First-principles data

[RPBE] titanium nitride (TiN) (Fm3̄m, no. 225), [100] tensile deformation with full transverse and shear relaxation: true stress at 1% elongation = 4.79 GPa, true stress at 2.5% elongation = 10.8 GPa, true stress at 5% elongation = 18.6 GPa, true stress at 7.5% elongation = 24.1 GPa
[DFT (PBEsol)] aluminum oxide (Al₂O₃) (R3̄c, no. 167), corundum structure, uniaxial strain perpendicular to (101̄0), in-plane lattice parameters fixed: true stress at 14.4% elongation = 36.6 GPa, true stress at 15% elongation = 36.3 GPa, true stress at 15.8% elongation = 35.5 GPa, true stress at 16.5% elongation = 35.1 GPa, true stress at 18% elongation = 33.3 GPa
[DFT (r2SCAN)] Ru (P6₃/mmc, no. 194), [101̄1] tensile deformation with full transverse and shear relaxation: true stress at 1% elongation = 4.91 GPa, true stress at 2.5% elongation = 11.7 GPa, true stress at 5% elongation = 21.1 GPa, true stress at 7.5% elongation = 27.3 GPa, true stress at 8.8% elongation = 28.9 GPa, true stress at 10% elongation = 29.4 GPa
[RPBE] aluminum nitride (AlN) (P6₃mc, no. 186), ordered alloy with Mn on 1 of 8 Al sites, wurtzite-type, uncharged Al₇MnN₈ cell in space group P3m1, [0001] tensile loading with all other stresses relaxed to zero: true stress at 15% elongation = 32.3 GPa, true stress at 15.6% elongation = 32.3 GPa, true stress at 16.2% elongation = 32.1 GPa, true stress at 16.6% elongation = 31.0 GPa
[DFT (r2SCAN)] Ni-Al compound NiAl (Pm3̄m, no. 221), [211] tensile deformation with full transverse and shear relaxation: true stress at 21.9% elongation = 16.8 GPa, true stress at 22.5% elongation = 16.7 GPa, true stress at 23.8% elongation = 16.2 GPa, true stress at 25% elongation = 15.3 GPa
[DFT (r2SCAN)] gallium arsenide (GaAs) (F4̄3m, no. 216), [111] tensile deformation with full transverse and shear relaxation: true stress at 15% elongation = 13.1 GPa, true stress at 17.5% elongation = 12.9 GPa
[RPBE] Mo (Im-3m), in uniaxial strain normal to (111), lateral lattice held (remark: past the first instability in r2SCAN): true stress at 33% elongation = 40.6 GPa, true stress at 36% elongation = 40.2 GPa, true stress at 39% elongation = 40.1 GPa, true stress at 42% elongation = 40.1 GPa, true stress at 45% elongation = 40.1 GPa, true stress at 48% elongation = 39.8 GPa
[RPBE] InP (F-43m), under a constant hydrostatic pressure of 4 GPa, in tension along [100], other stresses relaxed, stress and strain counted from the hydrostatic state (remark: past the first instability in r2SCAN): true stress at 27.5% elongation = 17.9 GPa, true stress at 30% elongation = 18.5 GPa, true stress at 32.5% elongation = 18.7 GPa, true stress at 35% elongation = 18.2 GPa
[RPBE] Cu (Fm3̄m, no. 225), uniaxial strain ⊥ (110), zero transverse strain (remark: past the first instability in r2SCAN): true stress at 19.5% elongation = 15.7 GPa, true stress at 20.2% elongation = 15.9 GPa, true stress at 21% elongation = 16.0 GPa, true stress at 21.8% elongation = 16.1 GPa, true stress at 22.5% elongation = 16.3 GPa, true stress at 23.2% elongation = 16.4 GPa
[RPBE] Ta (Im3̄m, no. 229), [210] tensile deformation with full transverse and shear relaxation: true stress at 15% elongation = 14.6 GPa, true stress at 17.5% elongation = 15.3 GPa, true stress at 18.8% elongation = 14.9 GPa, true stress at 20% elongation = 13.1 GPa
[DFT (r2SCAN)] CoSi2 (Fm-3m), fluorite-type structure, under a constant hydrostatic pressure of 4 GPa, in tension along [100], other stresses relaxed, stress and strain counted from the hydrostatic state (remark: run without spin, though a magnetic state lies lower at the highest stress; past the first instability in r2SCAN): true stress at 45% elongation = 44.0 GPa, true stress at 47.5% elongation = 45.0 GPa, true stress at 50% elongation = 45.8 GPa, true stress at 52.5% elongation = 46.4 GPa, true stress at 55% elongation = 46.8 GPa, true stress at 57.5% elongation = 47.0 GPa